AlFe₅Zr₃ [No. 193] | r²SCAN | density 7.07 g/cm³ | energy above competing phases 5 meV/atom | cohesive energy 5.16 eV/atom | states at Fermi level 0.43 per eV per atom
TaGa₄Zn₈Sb₃N₁₆ [No. 81] | r²SCAN | density 6.57 g/cm³ | cohesive energy 3.87 eV/atom
Sn₂GeO₆ [No. 14] | r2SCAN+rVV10 | density 6.86 g/cm³ | energy above competing phases 42 meV/atom | cohesive energy 4.97 eV/atom
AlRuO4 [P21/c] | r²SCAN | density 5.43 g/cm³ | energy above competing phases 7 meV/atom | cohesive energy 5.53 eV/atom
lanarkite-type dilead molybdate | r²SCAN | density 7.01 g/cm³ | energy above competing phases -4 meV/atom | cohesive energy 4.98 eV/atom; vs measured: density 7.1 g/cm³ (single crystal)
Zn₁₅PdGe₈Si₈As₃₂ [No. 81] | r2SCANh | density 5.09 g/cm³ | energy above competing phases 27 meV/atom
Al₃CuPN₅ [No. 121] | r2SCAN+rVV10 | density 4.08 g/cm³ | energy above competing phases 15 meV/atom | cohesive energy 5.45 eV/atom
VAlLaSrO₆ [No. 119] | r2SCAN+U | density 5.95 g/cm³
Rh₄ScSi₂ [No. 136] | GGA-PBEsol | density 8.30 g/cm³ | energy above competing phases 169 meV/atom | states at Fermi level 0.50 per eV per atom
gallium(III) sulfide [No. 12] | r²SCAN | density 4.01 g/cm³ | energy above competing phases 109 meV/atom | cohesive energy 3.59 eV/atom; vs measured: Ga2S3 (Cc): cohesive energy 3.92 eV per atom (heats of formation); Ga2S3 (β): density 3.63 g/cm³ (300 K)
HgAg₂GeSe₂S₂ [No. 1], spin-paired calculation | r²SCAN | density 6.03 g/cm³ | cohesive energy 2.90 eV/atom
LiBC [P63/mmc] | r2SCAN+rVV10 | density 2.18 g/cm³ | energy above competing phases -88 meV/atom | cohesive energy 5.65 eV/atom
Mo₃NbO₁₁ [No. 11] | r2SCAN+rVV10 | density 4.10 g/cm³ | energy above competing phases 46 meV/atom | cohesive energy 6.00 eV/atom | states at Fermi level 0.17 per eV per atom
Ti₉Hf₂SbO₂₄ [No. 3] | HSE | density 5.60 g/cm³ | energy above competing phases 50 meV/atom
AlFe₂B₂ [No. 10] | r²SCAN | density 6.01 g/cm³ | energy above competing phases 10 meV/atom | cohesive energy 5.37 eV/atom | states at Fermi level 0.12 per eV per atom
MoSc₂₂LuSe₂₄S₂₄ [No. 1] | HSEsol | density 4.35 g/cm³ | energy above competing phases 78 meV/atom
vanadium pentoxide [No. 84] | r2SCAN+D4 | density 3.66 g/cm³ | energy above competing phases 59 meV/atom; vs measured: V2O5 (shcherbinaite, Pmmn): density 3.36 g/cm³ (synthetic)
TiPt6Bi [R-3m], no spin | r²SCAN | density 17.40 g/cm³ | cohesive energy 5.63 eV/atom | states at Fermi level 0.506 per eV per atom
FeB-type lanthanum monosilicide | r²SCAN | density 5.36 g/cm³ | energy above competing phases -28 meV/atom | cohesive energy 5.10 eV/atom | states at Fermi level 0.68 per eV per atom; vs measured: density 5.43 g/cm³ (X-ray)
Sn₄PdTe₄ [No. 215] | r2SCAN+rVV10 | density 6.70 g/cm³ | energy above competing phases 119 meV/atom | cohesive energy 3.37 eV/atom | states at Fermi level 0.07 per eV per atom
Fe₁₆CaSr₁₆Ba₇N₃₂ [No. 1] | r²SCAN | density 4.63 g/cm³ | energy above competing phases 28 meV/atom | cohesive energy 4.46 eV/atom
TiNb2MoO10 [P2/m] | rev-vdW-DF2 | density 4.25 g/cm³
ZnGeP2 [P-4m2] | r²SCAN | density 4.17 g/cm³ | energy above competing phases 27 meV/atom | cohesive energy 3.29 eV/atom; vs measured: ZnGeP2 (chalcopyrite, I-42d): density 4.17 g/cm³
Sc₅TlS₆ [No. 164] | r²SCAN | density 4.33 g/cm³ | cohesive energy 5.27 eV/atom | states at Fermi level 0.407 per eV per atom